Calculated properties

At the HSE06 level, a Ba$_{\mathrm{i}}$ (q = 0) center in orthorhombic BaYAgS$_2$Se (#63) (36-atom cell, from the pure elements) (remark: doubtful: it includes the strain energy of another functional's geometry) shows a defect formation energy of 2.14 eV.
According to PBEsol+D4, the (001) surface of NpS (Fm-3m) (8.1 Å film) has a magnetization M of 2.02 μB/atom.
According to PBEsol, a (10$\bar{1}$0) slab of trigonal Zn$_6$Se$_5$Te (#157) (12.1 Å film) has a specific surface energy of 0.36 J m⁻².
According to TASK, the (10-10) surface of HgPo (P3121) (9.3 Å film) has a work function φ of 4.49 eV.
At the HSE06 level, Ta substituting for V in Nb6VPd (I4/mmm) (1 in 4) shows a density of states within about 0.4 eV of the Fermi energy of 0.749 states/eV per atom.
According to r2SCAN, the (110) surface of Ir3Co4Pt (P4mm) (3.7 Å film) has a near-E$_F$ spin polarization of -15.86 % and a largest atomic spin magnetic moment of 2.190 μ_B.
At the HSE06 level, an ultrathin sheet of PdSnSe$_4$ shows an ionization potential (IP) of 6.19 eV.
At the PBEsol level, a (100) slab of orthorhombic K$_2$CuVS$_4$ (#70) (6.7 Å film) shows a magnetization M of 0.16 μB/atom.
At the vdW-DF-cx level, a (100) slab of tetragonal HfCuGe$_2$ (#129) (5.6 Å film) shows a work function φ of 4.24 eV.
According to PET-OMat-S (machine-learned potential), Cu substituting for Cd (site 2 of 2) in Cd2Zn3Te5 (Cm) (1 in 6) has a ΔE$_{sub}$ of 0.83 eV.
According to r2SCAN+D3(BJ)-ATM, a Bi$_{\mathrm{Si}}$ center in orthorhombic HfPtSi (#62) (1 in 8) (remark: doubtful: it includes the strain energy of another functional's geometry) has a ΔE$_{sub}$ of 3.39 eV.
At the r2SCAN level, triclinic Lu$_2$V$_2$SeO$_7$ (#1) (middle pair) shows a length of lattice vector a of 6.572 Å, a unit-cell parameter b of 6.612 Å, a unit cell dimension c of 7.966 Å and a minimum Se–Se separation of 3.892 Å.
According to PBEsol, SrAgCu (P-6m2) has a lowest zone-center optical phonon frequency (negative if imaginary) of 94.72 cm-1.
According to PBEsol, a neutral Zr-on-Nb antisite (site 2 of 2) in ZrNb2N3 (R32) (48-atom cell, from the pure elements) has a defect formation energy of -1.06 eV.
At the HSE06+D3(BJ) level, an ultrathin sheet of monoclinic ZrVSe$_4$ (#10) (2 layers) (remark: doubtful: the cells may be in different spin or electronic states, so their differences needn't come from the stated change) shows a density of states within about 0.2 eV of the Fermi energy of 0.193 states/eV per atom, a near-E$_F$ spin polarization of 45.60 % and a largest atomic spin magnetic moment of 1.644 μ_B.
According to PBEsol, rhombohedral CoPt$_3$Ni$_3$ (#160) has a magnetization M of 0.66 μB/atom.
According to r2SCAN, a (110) slab of cubic CaLaCuGa (#216) (7.7 Å film) has a work function φ of 3.24 eV.
At the HSE06 level, trigonal Sr$_5$Ta$_4$O$_{15}$ (#164) shows an enthalpy of formation of -3.16 eV atom⁻¹.
At the HSE06 level, rhombohedral SnSi$_8$C (#160) (remark: doubtful: it includes the strain energy of another functional's geometry) shows an enthalpy of formation of 0.32 eV atom⁻¹.
According to r2SCAN, orthorhombic HfZr$_7$S$_4$ (#36) (far pair) has a density of states within about 0.4 eV of the Fermi energy of 0.466 states/eV per atom and a defect pairing energy (negative when pairing is favourable) of -0.002 eV.
According to HSE06, a (11$\bar{2}$0) slab of rhombohedral TiSiC$_2$ (#160) (4.8 Å film) has an EA of 4.13 eV.
According to SevenNet-0 (machine-learned potential), an I$_{\mathrm{S}}$ center (site 3 of 3) in hexagonal gallium(III) sulfide (1 in 18) has a ΔE$_{sub}$ of 0.27 eV.
At the SOGGA level, a Va$_{\mathrm{Pt}}$ (q = 0) center (site 2 of 3) in tetragonal La$_2$Pt$_4$Ga$_3$Al (#115) (30-atom cell) shows a density of states within about 0.4 eV of the Fermi energy of 0.641 states/eV per atom.
At the optB88-vdW level, a Si$_{\mathrm{Ga}}$ (q = 0) center in tetragonal Ta$_5$GaSi$_2$ (#140) (32-atom cell, from the pure elements) (remark: doubtful: it includes the strain energy of another functional's geometry) shows a defect formation energy of -0.61 eV.